Calculated properties

PET-OMat-S+D3(BJ) (machine-learned potential) predicts that SrMg2H6 (P-31m) has an elastic stiffness constant C44 of 24.45 GPa, a VRH Poisson's ratio of 0.280, a v_L (polycrystal) of 5.596 km s⁻¹, a v_t (polycrystal) of 3.096 km s⁻¹ and a θ_D^el of 440.7 K.
MACE-MPA-0 (machine-learned potential) predicts that BaSrCa2Sb2O (I4mm) has an elastic stiffness constant C44 of 21.78 GPa, a VRH Poisson's ratio of 0.235, a v_L (polycrystal) of 4.192 km s⁻¹, a v_t (polycrystal) of 2.467 km s⁻¹ and a θ_D^el of 263.3 K.
GGA-PBEsol predicts that RuPtZnAl (F-43m) has an elastic stiffness constant C44 of 121.6 GPa, a VRH Poisson's ratio of 0.291, a v_L (polycrystal) of 5.447 km s⁻¹, a v_t (polycrystal) of 2.957 km s⁻¹ and a θ_D^el of 412.9 K.
PET-OMat-S (machine-learned potential) predicts that SrAu2Ge2 (P4/nmm) has an elastic stiffness constant C44 of 17.67 GPa, a VRH Poisson's ratio of 0.373, a v_L (polycrystal) of 3.147 km s⁻¹, a v_t (polycrystal) of 1.414 km s⁻¹ and a θ_D^el of 168.8 K.
PET-OMat-S (machine-learned potential) gives NbMnAs (P-62m) (remark: not the ground state) an elastic stiffness constant C44 of 90.85 GPa, a VRH Poisson's ratio of 0.294, a v_L (polycrystal) of 5.134 km s⁻¹, a v_t (polycrystal) of 2.775 km s⁻¹ and a θ_D^el of 374.9 K.
SevenNet-0 (machine-learned potential) predicts that Zr2MoB6 (P6/mmm) has an elastic stiffness constant C44 of 94.58 GPa, a VRH Poisson's ratio of 0.328, a v_L (polycrystal) of 7.686 km s⁻¹, a v_t (polycrystal) of 3.889 km s⁻¹ and a θ_D^el of 606.3 K.
DFT-LDA predicts that RbScF2Cl2 (P4/mmm) has an elastic stiffness constant C44 of 16.16 GPa, a VRH Poisson's ratio of 0.283, a v_L (polycrystal) of 5.423 km s⁻¹, a v_t (polycrystal) of 2.985 km s⁻¹ and a θ_D^el of 354.8 K.
DFT-LDA predicts that Cs2AlHF4 (P4/mmm) has an elastic stiffness constant C44 of 26.51 GPa, a VRH Poisson's ratio of 0.258, a v_L (polycrystal) of 3.943 km s⁻¹, a v_t (polycrystal) of 2.252 km s⁻¹ and a θ_D^el of 282.4 K.
MACE-MPA-0 (machine-learned potential) predicts that MgBeSn2As4 (I-4) has an elastic stiffness constant C44 of 32.28 GPa, a VRH Poisson's ratio of 0.324, a v_L (polycrystal) of 4.407 km s⁻¹, a v_t (polycrystal) of 2.248 km s⁻¹ and a θ_D^el of 255.0 K.
PET-OMat-S (machine-learned potential) predicts that InAlSe2 (R3m) has an elastic stiffness constant C44 of 19.08 GPa, a VRH Poisson's ratio of 0.281, a v_L (polycrystal) of 3.839 km s⁻¹, a v_t (polycrystal) of 2.120 km s⁻¹ and a θ_D^el of 244.2 K.
MACE-MPA-0 (machine-learned potential) gives CoPd2 (I4/mmm) an elastic stiffness constant C44 of 106.2 GPa, a VRH Poisson's ratio of 0.309, a v_L (polycrystal) of 5.125 km s⁻¹, a v_t (polycrystal) of 2.692 km s⁻¹ and a θ_D^el of 371.2 K.
MACE-MPA-0 (machine-learned potential) gives Ta2MoCo (P4/mmm) an elastic stiffness constant C44 of 49.97 GPa, a VRH Poisson's ratio of 0.340, a v_L (polycrystal) of 4.660 km s⁻¹, a v_t (polycrystal) of 2.297 km s⁻¹ and a θ_D^el of 307.7 K.
GGA-PBEsol gives TiFeCuAl (F-43m) an elastic stiffness constant C44 of 102.9 GPa, a VRH Poisson's ratio of 0.327, a v_L (polycrystal) of 6.436 km s⁻¹, a v_t (polycrystal) of 3.264 km s⁻¹ and a θ_D^el of 468.7 K.
Measurements on CaF2 (fluorite, Fm-3m) find a Poisson's ratio of 0.29 (isotropic polycrystal average). HSE predicts that CaF2 (P42/mnm) has an elastic stiffness constant C44 of 26.56 GPa and a VRH Poisson's ratio of 0.335.
SevenNet-l3i5 (machine-learned potential) predicts that WAgCu (I4mm) has an elastic stiffness constant C44 of 79.10 GPa, a VRH Poisson's ratio of 0.390, a v_L (polycrystal) of 4.150 km s⁻¹, a v_t (polycrystal) of 1.765 km s⁻¹ and a θ_D^el of 240.2 K.
MACE-MPA-0 (machine-learned potential) predicts that YIr2O6 (P-31m) (remark: not the ground state) has an elastic stiffness constant C44 of 44.18 GPa, a VRH Poisson's ratio of 0.348, a v_L (polycrystal) of 4.819 km s⁻¹, a v_t (polycrystal) of 2.327 km s⁻¹ and a θ_D^el of 333.4 K.
GGA-PBEsol predicts that ZrTiGe2Te2 (P4mm) has an elastic stiffness constant C44 of 79.35 GPa, a VRH Poisson's ratio of 0.226, a v_L (polycrystal) of 5.023 km s⁻¹, a v_t (polycrystal) of 2.987 km s⁻¹ and a θ_D^el of 363.2 K.
GGA-PBEsol gives V2MoMn (Fm-3m) an elastic stiffness constant C44 of 84.59 GPa, a VRH Poisson's ratio of 0.308, a v_L (polycrystal) of 6.920 km s⁻¹, a v_t (polycrystal) of 3.643 km s⁻¹ and a θ_D^el of 519.3 K.
SevenNet-l3i5 (machine-learned potential) predicts that ZrTiGe (P-62m) has an elastic stiffness constant C44 of 54.56 GPa, a maximum phonon frequency at Γ (simulation cell) of 264.4 cm-1, a ΔE_mix vs. P-62m Zr2Ge and P-62m Ti2Ge of 119.7 meV/atom, a VRH Poisson's ratio of 0.370, a v_L (polycrystal) of 5.097 km s⁻¹ and a v_t (polycrystal) of 2.316 km s⁻¹.
SevenNet-l3i5 (machine-learned potential) predicts that TaNb3Zn12 (P-6m2) has an elastic stiffness constant C44 of 19.56 GPa, a maximum phonon frequency at Γ (simulation cell) of 226.2 cm-1 and a VRH Poisson's ratio of 0.441.
SevenNet-l3i5 (machine-learned potential) gives Au3Sn3Bi (R-3) (remark: doubtful: it relaxed to a cell whose proportions differ from the given one's by over 8%) an elastic stiffness constant C44 of 7.35 GPa, a VRH Poisson's ratio of 0.446, a v_L (polycrystal) of 2.433 km s⁻¹, a v_t (polycrystal) of 0.762 km s⁻¹ and a θ_D^el of 85.61 K.
PET-MAD-S 1.6 (machine-learned potential) gives Hf5NbN6 (R32) an elastic stiffness constant C44 of 163.5 GPa and a VRH Poisson's ratio of 0.179.
HSE gives MgCu2SnTe4 (P-42m) an elastic stiffness constant C44 of 26.15 GPa and a VRH Poisson's ratio of 0.309.
SevenNet-l3i5+D3(BJ) (machine-learned potential) predicts that SnHgSe2 (R3m) has an elastic stiffness constant C44 of 2.27 GPa and a VRH Poisson's ratio of 0.412.
PET-OMAD-S+D3(BJ) (machine-learned potential) predicts that In3Ga2P2Sb3 (R3m) has an elastic stiffness constant C44 of 19.84 GPa, a VRH Poisson's ratio of 0.326, an empirically estimated Vickers hardness of 3.304 GPa, a v_L (polycrystal) of 3.918 km s⁻¹, a v_t (polycrystal) of 1.992 km s⁻¹ and a θ_D^el of 220.4 K.
PET-OMAD-S (machine-learned potential) predicts that TiTaWAl (P4mm) has an elastic stiffness constant C44 of 86.57 GPa, a VRH Poisson's ratio of 0.301, a v_L (polycrystal) of 4.847 km s⁻¹, a v_t (polycrystal) of 2.584 km s⁻¹ and a θ_D^el of 339.9 K.
MACE-MPA-0 (machine-learned potential) gives V2Pt3Zn (P4/mmm) an elastic stiffness constant C44 of 108.8 GPa, a VRH Poisson's ratio of 0.300, a v_L (polycrystal) of 4.817 km s⁻¹, a v_t (polycrystal) of 2.575 km s⁻¹ and a θ_D^el of 352.6 K.
MACE-MPA-0 (machine-learned potential) gives Cr2HfZrN4 (R3m) an elastic stiffness constant C44 of 117.3 GPa and a VRH Poisson's ratio of 0.294.
MACE-MPA-0 (machine-learned potential) gives Sc2CoAl3 (P63/mmc) an elastic stiffness constant C44 of 72.53 GPa, a VRH Poisson's ratio of 0.255, a v_L (polycrystal) of 7.135 km s⁻¹, a v_t (polycrystal) of 4.093 km s⁻¹ and a θ_D^el of 530.4 K.
Experimentally, ZnGeP2 (I-42d) has a Debye temperature of 420 K (chalcopyrite). GGA-PBEsol predicts that chalcopyrite-type ZnGeP2 has an elastic stiffness constant C44 of 66.07 GPa, a VRH Poisson's ratio of 0.245, a v_L (polycrystal) of 6.000 km s⁻¹, a v_t (polycrystal) of 3.489 km s⁻¹ and a θ_D^el of 426.8 K.
PET-OMat-S (machine-learned potential) predicts that FeAl6Ge2 (P-62m) has an elastic stiffness constant C44 of 18.55 GPa, a VRH Poisson's ratio of 0.375, a v_L (polycrystal) of 5.102 km s⁻¹, a v_t (polycrystal) of 2.280 km s⁻¹ and a θ_D^el of 302.9 K.
PET-MAD-S 1.6 (machine-learned potential) gives TiMo2RuN4 (P-3m1) (remark: doubtful: the cell is unstable against strain in DFT) an elastic stiffness constant C44 of 157.2 GPa, a VRH Poisson's ratio of 0.286, a v_L (polycrystal) of 7.253 km s⁻¹, a v_t (polycrystal) of 3.972 km s⁻¹ and a θ_D^el of 615.8 K.